Q: What does DFT (PBEsol) give for a neutral aluminum-on-antimony antisite (Al(Sb)) (site 2 of 5) in Al5Ga2As2Sb5 (space group R3m, no. 160) (supercell size: 42 atoms) (remark: doubtful: it relaxed to a cell whose proportions differ from the given one's by over 8%)?
A: The M_tot per cell is 0.691 μB and the largest single-site spin moment (m_max) is 0.103 μB.

Task: estimate the TASK result for a substitutional lead impurity at the bismuth site (Pb(Bi)) in CrBiS3 (space group P-1, no. 2) (sublattice concentration 1/6) (remark: doubtful: the moment doesn't fit the electron count, so bands are partly filled on this k-mesh).
Answer: M_tot per cell 17.15 μB and largest single-site spin moment (m_max) 3.396 μB

Task: estimate the WC result for a substitutional platinum impurity at the iridium site (Pt(Ir)) in Ni2Ir (space group I4/mmm, no. 139) (20% Pt-doped) (remark: doubtful).
Answer: M_tot per cell 0.000 μB and largest single-site spin moment (m_max) 0.000 μB

Q: What does TASK give for a substitutional arsenic impurity at the polonium site (As(Po)) in CdBa2PoO6 (space group Fm-3m, no. 225) (sublattice concentration 1/4)?
A: The M_tot per cell is 0.991 μB and the largest single-site spin moment (m_max) is 0.152 μB.

Q: What does DFT (PBEsol) give for Sc substituting for Ca in CaV2O5 (space group P21/m) (1 in 4) (remark: doubtful: it relaxed to a cell whose proportions differ from the given one's by over 8%)?
A: The M_tot per cell is 0.003 μB and the largest single-site spin moment (m_max) is 0.879 μB.

Task: estimate the SCAN+rVV10 result for a neutral interstitial hydrogen atom (H(i)) in Cd2MgSeTe2 (space group P3m1, no. 156) (supercell size: 36 atoms) (remark: doubtful: the moment doesn't fit the electron count, so bands are partly filled on this k-mesh).
Answer: M_tot per cell 0.778 μB and largest single-site spin moment (m_max) 0.176 μB

Task: estimate the DFT (r2SCAN) result for a substitutional nitrogen impurity at the oxygen site (N(O)) in GaBiO3 (space group R-3, no. 148) (sublattice concentration 1/24).
Answer: M_tot per cell 1 μB and largest single-site spin moment (m_max) 0.717 μB

Task: estimate the DFT (PBEsol) result for a neutral aluminum vacancy (V(Al)) (site 1 of 5) in Al5InSb6 (space group P3m1, no. 156) (supercell size: 48 atoms) (remark: doubtful: the moment doesn't fit the electron count, so bands are partly filled on this k-mesh).
Answer: M_tot per cell 0.523 μB and largest single-site spin moment (m_max) 0.077 μB

Task: estimate the PBEsol+SOC result for a substitutional titanium impurity at the scandium site (Ti(Sc)) in TaScMg2O6 (space group R3, no. 146) (sublattice concentration 1/4).
Answer: M_tot per cell 0.991 μB, largest single-site spin moment (m_max) 0.711 μB and largest single-atom μ_orb (magnitude) 0.012 μB

Task: estimate the vdW-DF-cx result for a substitutional lutetium impurity at the strontium site (Lu(Sr)) in strontium trisulfide (space group Aea2, no. 41) (25% Lu-doped) (remark: doubtful: the moment doesn't fit the electron count, so bands are partly filled on this k-mesh).
Answer: M_tot per cell 0.755 μB and largest single-site spin moment (m_max) 0.150 μB

Task: estimate the DFT (PBEsol) result for a substitutional iron impurity at the zinc site (Fe(Zn)) (site 2 of 4) in Zn2CdO3 (space group Pm, no. 6) (sublattice concentration 1/8) (remark: doubtful: the moment doesn't fit the electron count, so bands are partly filled on this k-mesh).
Answer: M_tot per cell 4.562 μB and largest single-site spin moment (m_max) 3.533 μB

Task: estimate the DFT-LDA result for a substitutional germanium impurity at the phosphorus site (Ge(P)) in Ca3Sr3As4P2 (space group P-62m, no. 189) (sublattice concentration 1/6) (remark: doubtful).
Answer: M_tot per cell 0.003 μB and largest single-site spin moment (m_max) 0.000 μB

Q: What does MS2 give for a substitutional tin impurity at the aluminum site (Sn(Al)) in zinc-blende aluminium arsenide (space group F-43m, no. 216) (25% Sn-doped) (remark: doubtful)?
A: The M_tot per cell is 0.000 μB and the largest single-site spin moment (m_max) is 0.000 μB.

Q: What does r2SCAN+D3(BJ)-ATM give for a neutral In vacancy (site 2 of 8) in In8Se7S (space group P3m1) (48-atom cell) (remark: doubtful)?
A: The M_tot per cell is 0.333 μB and the largest single-site spin moment (m_max) is 0.024 μB.

Q: What does PBEsol+SOC give for In4Sr2O7N (space group P1, no. 1) (two solute atoms far from each other)?
A: The M_tot per cell is 1.999 μB, the largest single-site spin moment (m_max) is 0.514 μB and the largest single-atom μ_orb (magnitude) is 0.008 μB.

Task: estimate the DFT-LDA result for a neutral indium vacancy (V(In)) (site 2 of 4) in AlIn2N3 (space group Cm, no. 8) (supercell size: 36 atoms).
Answer: M_tot per cell 2.97 μB and largest single-site spin moment (m_max) 0.727 μB

Q: What does mTASK give for a substitutional iodine impurity at the chlorine site (I(Cl)) (next to 1 Mn) in dirubidium manganese tetrachloride (space group I4/mmm, no. 139) (sublattice concentration 1/16)?
A: The M_tot per cell is 0.000 μB and the largest single-site spin moment (m_max) is 4.673 μB.

Task: estimate the DFT (r2SCAN) result for a neutral titanium vacancy (V(Ti)) (site 1 of 3) in Al2CrTi3C2 (space group P3m1, no. 156) (supercell size: 32 atoms) (remark: doubtful).
Answer: M_tot per cell 4.216 μB

Task: estimate the DFT (PBEsol) result for a substitutional niobium impurity at the aluminum site (Nb(Al)) in wurtzite aluminium nitride (space group P63mc, no. 186) (sublattice concentration 1/24).
Answer: M_tot per cell 2 μB

Task: estimate the optB86b-vdW result for a substitutional phosphorus impurity at the oxygen site (P(O)) (next to 2 Pt and 1 Ti) in PtTiO4 (space group I41md, no. 109) (sublattice concentration 1/24).
Answer: M_tot per cell 0.907 μB and largest single-site spin moment (m_max) 0.248 μB

Q: What does DD-r2SCANH give for a substitutional ruthenium impurity at the zinc site (Ru(Zn)) in ZnBa2O3 (space group C2/c, no. 15) (sublattice concentration 1/4) (remark: doubtful: a missing or small moment may come from starting with too little spin, or none)?
A: The M_tot per cell is 2 μB and the largest single-site spin moment (m_max) is 1.558 μB.

Q: What does r2SCAN+D3(BJ)-ATM give for a substitutional zinc impurity at the silicon site (Zn(Si)) in silicon dioxide (space group P6322, no. 182) (sublattice concentration 1/12)?
A: The M_tot per cell is 2 μB and the largest single-site spin moment (m_max) is 0.368 μB.

Q: What does DFT (PBEsol) give for a substitutional tellurium impurity at the iodine site (Te(I)) in RbCsBrI (space group P4/mmm, no. 123) (25% Te-doped)?
A: The M_tot per cell is 1 μB and the largest single-site spin moment (m_max) is 0.416 μB.

Task: estimate the DFT (r2SCAN) result for a substitutional arsenic impurity at the oxygen site (As(O)) (next to 4 Ca) in calcium pyrotantalate (space group Fd-3m, no. 227) (sublattice concentration 1/28).
Answer: M_tot per cell 1 μB and largest single-site spin moment (m_max) 0.379 μB

Q: What does DFT (r2SCAN) give for a neutral palladium vacancy (V(Pd)) (site 2 of 5) in GaPd14Cr (space group P4/mmm, no. 123) (supercell size: 32 atoms) (remark: doubtful)?
A: The M_tot per cell is 4.612 μB.

Task: estimate the vdW-DF-cx result for a neutral ruthenium vacancy (V(Ru)) in RuMg2H6 (space group Fm-3m, no. 225) (supercell size: 72 atoms).
Answer: M_tot per cell 2 μB and largest single-site spin moment (m_max) 0.244 μB

Q: What does DFT (PBEsol) give for a substitutional gold impurity at the iridium site (Au(Ir)) in PtCoIr (space group I4mm, no. 107) (sublattice concentration 1/18) (remark: doubtful)?
A: The M_tot per cell is 0.159 μB.

Q: What does DFT (PBEsol) give for a substitutional cadmium impurity at the scandium site (Cd(Sc)) in wolframite-type scandium orthotantalate (space group P2/c, no. 13) (sublattice concentration 1/4)?
A: The M_tot per cell is 1 μB and the largest single-site spin moment (m_max) is 0.160 μB.

Q: What does N12 give for a substitutional arsenic impurity at the selenium site (As(Se)) (site 4 of 4) in Pb4Mg3S3Se4 (space group Cm, no. 8) (sublattice concentration 1/12) (remark: doubtful: the moment doesn't fit the electron count, so bands are partly filled on this k-mesh)?
A: The M_tot per cell is 0.555 μB and the largest single-site spin moment (m_max) is 0.077 μB.

Task: estimate the DFT (PBEsol) result for a substitutional niobium impurity at the tin site (Nb(Sn)) in Ruddlesden-Popper dibarium stannate (sublattice concentration 1/5) (remark: doubtful).
Answer: M_tot per cell 0.147 μB and largest single-site spin moment (m_max) 0.040 μB

Q: What does DFT (r2SCAN) give for a substitutional rhodium impurity at the cadmium site (Rh(Cd)) in tetragonal copper cadmium germanium selenide (sublattice concentration 1/5) (remark: doubtful: the moment doesn't fit the electron count, so bands are partly filled on this k-mesh)?
A: The M_tot per cell is 0.852 μB and the largest single-site spin moment (m_max) is 0.387 μB.

Q: What does DFT (PBEsol) give for a substitutional nitrogen impurity at the oxygen site (N(O)) (next to 3 Li and 3 Nb) in cation-ordered rock-salt trilithium niobate (sublattice concentration 1/16)?
A: The M_tot per cell is 1 μB and the largest single-site spin moment (m_max) is 0.530 μB.